Q: What does ωB97M-V//r2SCAN+rVV10 give for the reaction SiH3* → SiH3(g) (desorption of a radical) at a surface Si atom on otherwise H-covered 4H-SiC(0001) (a neighbouring Si bears H, 0.98 nm² cell) (remark: not checked against measurements)?
A: The calculated desorption energy is 3.47 eV.